{"compound": "the reaction cyclo[CH(SiH2)CHCHCHCH]* → (Cp)* + SiH2* on Si-terminated hexagonal MoSi2(10-11)", "method": "RPBE//rev-vdW-DF2", "remark": "no saddle was found on the path", "Ea along the proposed path (from the adsorbed reactant) [eV]": 0.71}
{"compound": "Mg at the Σ17(410)[001] STGB in fcc Cu", "system": "1 solute atom per 0.79 nm²", "method": "PBEsol", "remark": "only its sign in r2SCAN was checked against measurements", "effect of solute on work of separation, per solute atom, Rice-Wang (positive = cohesion-enhancing, negative = embrittling), ground-state solute site on either fracture surface [eV]": 0.04}
{"compound": "gas-phase reaction In(NEt2)3 + H2S → In(NEt2)2(SH) + HNEt2", "method": "ωB97M(2)//ωB97M-V", "remark": "not checked against measurements; the reactants first form a complex; the barrier from the reactants' complex may be much higher", "enthalpy of activation, ΔH‡, at T = 298 K for a single step, with separated reactants as the zero of enthalpy [kJ/mol]": -27.2}
{"compound": "wurtzite-type GaN with magnesium substituted on 25% and niobium on 12.5% of the cation sites", "system": "cell and ions relaxed to zero stress, single Ga30Mg12Nb6N48 SQS cell", "method": "r2SCAN", "remark": "the same calculation in r2SCAN+rVV10 missed its lab check", "εxx^∞ (x ⊥ c)": 5.70, "εzz^∞ (z ∥ c)": 5.95}